Calculated properties

We ran PBEsol on InCd (0 1 0) (space group No. 65) (18.9 Å film) and found that its electron work function is 4.1 eV.
When a (100) film of ZrTiSi2 (about 7 Å thick (on the ordered crystal's own axes), with W for the outermost Ti) is calculated with HSEsol, the electron work function is 4.1 eV.
When a Zr_Bi center in BiNbLi2O6 (space group No. 146) (1 in 4) is calculated with r2SCAN (remark: doubtful), the net spin magnetization integrated over the cell is 1 Bohr magnetons.
When Zr2HfCN2 (1 1 0) (space group No. 107) (6.9 Å film) is calculated with LDA, the electron work function is 2.9 eV.
When InNi2La2 (space group No. 127) is calculated with r2SCAN, the density of electronic states g(E) within roughly 0.4 eV on either side of the Fermi level is 0.707 states/eV per atom.
We ran r2SCAN on Ge2BiSbTe5 (0 1 0) (space group No. 8) (9.1 Å film) and found that its VBM depth below vacuum is 4.7 eV.
We ran HSE06@PBE on scheelite zirconium orthogermanate (0 0 1) (7.9 Å film) and found that its electron affinity χ is 3.0 eV.
We ran PBE on a neutral Si_Pt center in MnP-type platinum monosilicide (32-atom cell, Si-rich) and found that its formation energy is 1.7 eV.
When a neutral P_Al center (next to 4 As) in BAl3P2As2 (space group No. 156) (32-atom cell, from the pure elements) is calculated with AM05 (remark: doubtful: it includes the strain energy of another functional's geometry), the formation energy is 2.1 eV.
We ran PBE on the (001) surface of TaW2 (space group Fmmm) (20.2 Å film) (remark: doubtful: it includes the strain energy of another functional's geometry) and found that its E_surf is 3.2 J m-2.
We ran MACE-MPA-0 (machine-learned potential) on ordered In0.5Ga0.5As (1 0 0) (space group No. 5) (8.4 Å film) and found that its E_surf is 0.5 J m-2.
We ran PBE0@PBE on the (110) surface of Rb2ClBr (space group P4/mmm) (8.7 Å film) and found that its calculated smallest valence-to-conduction band gap at the same k-point is 5.700 eV.
We ran optB86b-vdW on Bi substituting for Hf in HfTiTe4 (space group P-3m1) (1 in 4) and found that its density of electronic states g(E) within roughly 0.4 eV on either side of the Fermi level is 0.471 states/eV per atom.
When ordered In0.6Ga0.4As (space group No. 44) is calculated with SevenNet-l3i5 (machine-learned potential), the Debye temperature ΘD from the average sound velocity is 240.9 K.
We ran LDA on a neutral Vac_O center (site 4 of 4) in CuCdMg4O6 (space group No. 10) (24-atom cell, from the pure elements) and found that its formation energy is 5.3 eV.
We ran PBE on Ru2WZr3Si3 (space group No. 38) and found that its volume is 16 A^3/atom.